Within GGA-PBEsol, monoclinic RbSeO2F (No. 11) (remark: doubtful) is found to have a direction-averaged hole mass mh (harmonic mean) of 3.613 mₑ.
Ni2In-type BaF2 (at 12 GPa) was studied in WC, where its direction-averaged hole mass mh (harmonic mean) equals 1.990 mₑ and its median of the optical transition energies equals 12.91 eV.
alpha-WP2 (+2.25% shear strain between [010] and [100]) was studied in GGA-PBEsol, where its DOS near EF (about ±0.2 eV) equals 0.274 states/eV per atom, its E_strained − E_unstrained equals 2.733 meV/atom and its tangential stress equals 2.696 GPa.
Within SCAN, cubic CsPbCl3 (No. 221) (-3% biaxial strain in the (001) plane, other dimensions held) is found to have a direction-averaged hole mass mh (harmonic mean) of 0.167 mₑ, an E_strained − E_unstrained of 16.46 meV/atom and an average in-plane normal stress (+ tensile, − compressive) of -2.429 GPa.
orthorhombic NiRhAl2 (No. 44) was studied in r²SCAN, where its DOS near EF (about ±0.2 eV) equals 0.532 states/eV per atom and its mean Fermi speed equals 4.488 10⁵ m/s.
orthorhombic K3NaAg2SbBi (No. 44) was studied in MS-B86bl (remark: doubtful: it includes the strain energy of another functional's geometry), where its ΔHf equals -0.34 eV atom⁻¹.
monoclinic BaPbHgO2I2 (No. 8) was studied in DFT-LDA, where its average electron effective mass equals 0.72 mₑ.
Within HSEsol, tetragonal Sr3Fe2O4Br2 (No. 139) (on the lattice of Sr3Fe2O4Cl2) (remark: doubtful: the run may have ended in a false, metastable or unconverged electronic or spin state) is found to have a DOS near EF (about ±0.4 eV) of 0.073 states/eV per atom and a spin polarization P close to the Fermi level of -99.88 %.